crystal  symmetry  system  theory  remark  result
Si  -  lithium in an interstitial position complexed with substitutional gold, charge -1, spin 1/2, about C1 symmetry, nucleus: Si with 3 Si at 2.32 to 2.36 Å, 1 Au at 2.41 Å and 1 Li at 2.69 Å, 3.81 Å from the atom with the most spin  DD-PBE0 on HSE06 geometries  -  net unpaired spin inside the atomic Voronoi polyhedron 0.066 electrons
monoclinic ZrO2  P21/c  Nb on Zr's site next to interstitial F, charge -1, spin 1/2, about C1 symmetry, nucleus: Zr with 7 O at 2.05 to 2.30 Å, 3.38 Å from the atom with the most spin  HSE06  -  net unpaired spin inside the atomic Voronoi polyhedron 0.003 electrons; l = 0 projected spin population in the atom's PAW sphere 0.001 electrons; d-orbital spin population in the atom's PAW sphere 0.002 electrons
4H-SiC  -  scandium dopant on a silicon site complexed with an aluminum dopant on a silicon site, 4H polytype, charge -1, spin 1/2, on the hexagonal site of Si and the quasi-cubic site of Si, about Cs symmetry, nucleus: Si with 4 C at 1.87 to 1.89 Å, 4.5 Å from the atom with the most spin, mean of 2 alike  r2SCAN on HSE06 geometries  -  net unpaired spin inside the atomic Voronoi polyhedron 0.009 electrons
monoclinic HfO2  P21/c  Sc on Hf's site next to interstitial Cu, charge +1, spin 1/2, about C1 symmetry, nucleus: Hf with 7 O at 2.05 to 2.22 Å and 1 Cu at 2.59 Å, 2.59 Å from the atom with the most spin  DD-PBE0 on HSE06 geometries  -  net unpaired spin inside the atomic Voronoi polyhedron -0.005 electrons
α-Al2O3  -  gallium dopant on an aluminum site complexed with a gallium dopant on an aluminum site, charge -1, spin 1/2, about C1 symmetry, nucleus: O with 2 Al at 1.79 to 1.86 Å and 2 Ga at 1.99 to 2.00 Å, 2.0 Å from the atom with the most spin  r2SCAN on HSE06 geometries  this charge is never the stable one  net unpaired spin inside the atomic Voronoi polyhedron 0.107 electrons
cassiterite (SnO2)  -  zinc dopant on a tin site complexed with a tantalum dopant on a tin site, charge 0, spin 1/2, about Cs symmetry, nucleus: Ta with 6 O at 1.86 to 2.09 Å, part of the defect, 4.92 Å from the atom with the most spin  r2SCAN on HSE06 geometries  -  net unpaired spin inside the atomic Voronoi polyhedron 0.000 electrons
β-Ga2O3  -  iron dopant on a gallium site complexed with a carbon dopant on an oxygen site, charge +1, spin 2, on the Ga site with 6 O at a mean 2.00 Å and the O site with 3 Ga at a mean 1.87 Å, about Cs symmetry, nucleus: C with 1 O at 1.44 Å, 2 Ga at 1.99 Å and 1 Fe at 2.09 Å, part of the defect, 2.09 Å from the atom with the most spin  r2SCAN on HSE06 geometries  may be spin-contaminated  net unpaired spin inside the atomic Voronoi polyhedron -0.316 electrons
HfSiO4  I41/amd  Si on Hf's site next to a vacancy of Hf, charge 0, spin 1, about C1 symmetry, nucleus: Si with 4 O at 1.59 to 1.67 Å, part of the defect, 3.97 Å from the atom with the most spin  HSE06  -  net unpaired spin inside the atomic Voronoi polyhedron 0.000 electrons
GaP  -  gallium monovacancy complexed with a nitrogen dopant on a phosphorus site, charge -2, spin 1/2, about C1 symmetry, nucleus: P with 4 Ga at 2.36 to 2.38 Å, 3.94 Å from the atom with the most spin  DD-PBE0 on HSE06 geometries  -  net unpaired spin inside the atomic Voronoi polyhedron 0.027 electrons
ordered Hf0.5Zr0.5O2  Pc, #7  tungsten dopant on a hafnium site complexed with a silicon dopant on a hafnium site, polar orthorhombic phase, Hf and Zr in alternate (001) planes, charge 0, spin 1, about C1 symmetry, nucleus: W with 7 O at 1.97 to 2.37 Å, part of the defect and with the most spin  DD-PBE0 on HSE06 geometries  -  net unpaired spin inside the atomic Voronoi polyhedron 1.479 electrons
Ge  -  germanium vacancy complexed with substitutional indium, at the measured lattice, charge -2, spin 1/2, about C2h symmetry, nucleus: Ge with 4 Ge at 2.45 to 2.49 Å, 4.61 Å from the atom with the most spin, mean of 2 alike  DD-PBE0 on HSE06 geometries  probably depends on the cell's size; sensitive to the k-mesh  net unpaired spin inside the atomic Voronoi polyhedron -0.001 electrons
zinc-blende GaAs  F-43m  C on As's site next to a vacancy of As, charge +1, spin 1/2, about Cs symmetry, nucleus: Ga with 3 As at 2.41 Å, 4.27 Å from the atom with the most spin, mean of 2 alike  PBEsol on HSE06 geometries  this charge is never the stable one  net unpaired spin inside the atomic Voronoi polyhedron 0.128 electrons